Computed values

At the HISS+SOC level, ordered Al0.5Ga0.5Te0.25Se0.5S0.25 (Pm, No. 6) (remark: doubtful: it includes the strain energy of another functional's geometry) shows a formation energy referenced to the Pm phases of Ga4TeSe2S and Al4TeSe2S of -25.63 meV per atom.